| compound | symmetry | method | remark | result |
|---|---|---|---|---|
| Mn5Fe4Si3 | #164 | DFT-r2SCAN | - | largest atomic moment 2.96 μB; magnetisation 0.60 T; size of the spin polarisation at Fermi level 100 % |
| orthorhombic perovskite CaVO3 | - | r2SCAN+U | - | largest atomic moment 0.75 μB; magnetisation 0.00 T; lead of parallel spins over the best other order -35 meV per magnetic atom |
| Tb2MgCoO6 | #14 | r2SCAN+U | 4f moments left out | largest atomic moment 0.97 μB; magnetisation 0.00 T; lead of parallel spins over the best other order -1 meV per magnetic atom |
| YFe2Rh3Sb3 | #44 | DFT-r2SCAN | - | largest atomic moment 3.36 μB; magnetisation 0.46 T; size of the spin polarisation at Fermi level 100 %; lead of parallel spins over the best other order 53 meV per magnetic atom |
| Ba2CrO4 | #11 | DFT-PBE | - | largest atomic moment 1.39 μB; magnetisation 0.00 T; lead of parallel spins over the best other order -1 meV per magnetic atom |
| YCr4Al8 | #139 | DFT-r2SCAN | - | largest atomic moment 2.89 μB; magnetisation 0.00 T; size of the spin polarisation at Fermi level 0.0 %; lead of parallel spins over the best other order -408 meV per magnetic atom |
| RbRu(CO3)2 | #148 | r2SCANh | - | largest atomic moment 0.64 μB; magnetisation 0.00 T; lead of parallel spins over the best other order -7 meV per magnetic atom |
| GdRhAs | #62 | DFT-r2SCAN | - | largest atomic moment 7.05 μB; magnetisation 0.00 T; size of the spin polarisation at Fermi level 0.0 %; lead of parallel spins over the best other order -3 meV per magnetic atom |
| Gd2GaAlO6 | R-3 | r2SCAN+rVV10 | - | largest atomic moment 6.86 μB; magnetisation 0.00 T; lead of parallel spins over the best other order -2 meV per magnetic atom |
| Np4As2Te | #122 | DFT-PBE | - | largest atomic moment 3.91 μB; magnetisation 1.27 T; size of the spin polarisation at Fermi level 70 %; lead of parallel spins over the best other order 47 meV per magnetic atom |
| Ca2Ni6Cu | #166 | DFT-PBE | - | largest atomic moment 0.36 μB; magnetisation 0.13 T; size of the spin polarisation at Fermi level 35 %; lead of parallel spins over the best other order 4 meV per magnetic atom |
| SrMn3O6 | R3 | DFT-r2SCAN | the magnetic order is undecided | largest atomic moment 3.88 μB; magnetisation 0.09 T; lead of parallel spins over the best other order -66 meV per magnetic atom |
| BiPtOsO6 | #149 | DFT-r2SCAN | - | largest atomic moment 1.28 μB; magnetisation 0.00 T; lead of parallel spins over the best other order -58 meV per magnetic atom |
| Y2Mn3Cu | R-3m | r2SCAN+rVV10 | - | largest atomic moment 3.79 μB; magnetisation 0.00 T; size of the spin polarisation at Fermi level 0.0 %; lead of parallel spins over the best other order -120 meV per magnetic atom |
| Zr2Mn3Si | #166 | DFT-r2SCAN | - | largest atomic moment 3.01 μB; magnetisation 0.20 T; size of the spin polarisation at Fermi level 17 %; lead of parallel spins over the best other order -76 meV per magnetic atom |
| V11Co2Rh3 | #115 | DFT-r2SCAN | - | largest atomic moment 1.18 μB; magnetisation 0.14 T; size of the spin polarisation at Fermi level 36 %; lead of parallel spins over the best other order 3 meV per magnetic atom |